Computed values

Formula	Symmetry	Functional	Hole mass (harmonic mean over directions) [m_e]	Shear modulus (Hill average) [GPa]	Young's modulus (Hill average) [GPa]	Elastic constant C11 [GPa]	Elastic constant C12 [GPa]
AuScS2	R-3m	DFT (PBEsol)	0.382	17.21	47.72	78.21	35.13